With r2SCAN, we obtain for BaSr4Al5Sn (P-6m2) a density of states at the Fermi energy including spin-orbit interaction of 0.37 per eV per atom.